Al on Ga's site near the interface of amorphous SiO2 on β-Ga2O3(-201), 2.5 Å into the β-Ga2O3 from interface 1; TASK (remark: one site in one model; a metastable level in HSE06; includes a wider rearrangement of the stack; involves a charge at which the stack's own anions bond to each other; the same calculation in HSE06 missed its lab check); ε(+2/+1) above the β-Ga2O3 valence band maximum 0.01 eV